First-principles data

Y4PdPt2 in R-3m was studied in DFT (r2SCAN), where its formation energy equals -1.03 eV/atom. Within r2SCAN+U, monoclinic sodium chromium pyrophosphate in P21/c, monoclinic is found to have a nearest neighbours (P–O) of 1.50 Å, a nearest neighbours (Cr–O) of 1.93 Å and a nearest neighbours (Na–O) of 2.36 Å. Zn2Ga in Cmcm was studied in DFT (r2SCAN), where its electrons per atom (filled shells, Zn 3d) equals 10, its band centre from the Fermi level (filled shells, Zn 3d) equals -7.96 eV, its electrons per atom (filled shells, Ga 4s) equals 1.4, its band centre from the Fermi level (filled shells, Ga 4s) equals -6.15 eV, its electrons per atom (filled shells, Ga 4p) equals 2.6 and its band centre from the Fermi level (filled shells, Ga 4p) equals -4.38 eV. Within DFT (r2SCAN), tetragonal Hf3Pt5 in P4/mmm, tetragonal (remark: metallic, and in good metals electrons carry most of the heat) is found to have a bulk over shear modulus of 2.85, a longitudinal sound speed of 4.08 km/s, a transverse sound speed of 1.99 km/s, a mean sound speed of 2.24 km/s, a Debye temperature of 257 K and a minimum lattice thermal conductivity of 0.67 W/(m K).